Computed values

compound  symmetry  case  theory  remark  result  lab value
Ti3TaIn2C2  P3m1  -  DFT-HSE06  -  ΔH_f -0.77 eV atom⁻¹  -
CaMg2H6  P4/mmm  -  AFQMC  -  cohesive energy (E_coh) 2.505 eV atom⁻¹  -
BaMgAgGe2  I-4m2  -  HISS+SOC  -  density of states within about 0.2 eV of the Fermi energy 0.220 states/eV per atom  -
A-La2O3  -  -  DFT (LDA)  -  static dielectric constant 24.1  static permittivity 30 (hexagonal)
PtNiSi2  Pmn21  -  optB86b-vdW  -  density of states within about 0.2 eV of the Fermi energy 0.292 states/eV per atom  -
AuPd4In  P3m1  -  r2SCAN+SOC  -  ΔH_f -0.11 eV atom⁻¹  -
ErHBr2  P63/mmc  -  rVV10  doubtful  unit-cell edge length c 13.79 angstrom  -
Sr2MgCrO6  I4/m  -  WC  doubtful  directional harmonic mean hole mass ⟨1/m_h*⟩⁻¹ 1.688 m_e  -
NbTiCN  P2/m  at the lattice parameters of VTiCN  DFT-HSE06  -  calculated band-gap energy 0.00 eV  -
Cs2KRbAu4Se4  Imm2  -1% strain applied along the [100] axis  HISS  -  calculated smallest valence-to-conduction band gap at the same k-point 3.158 eV  -
γ′-GaSe  R-3m  -4.5% biaxial strain in the (0001) plane  PBEsol+D3  -  calculated band-gap energy 1.24 eV  unstrained GaSe (layered): band gap 2.05 eV (300 K, direct)
ordered In0.5Al0.5Sb  R3m  -  DFT-PBEsol  -  calculated band-gap energy 0.33 eV  -